DFT results

When Al self-diffusion along the coincidence interface of Al(111) with Ti-terminated TiN(111) (surface cell ratio 13:12, misorientation 16.1°, ε1 = -1.7% and ε2 = -1.7% in TiN) is calculated with RPBE (remark: the same calculation in r2SCAN missed its lab check; an idealized interface), the energy of formation of an Al vacancy is 0.52 eV and the self-interstitial formation energy in Al is 1.58 eV.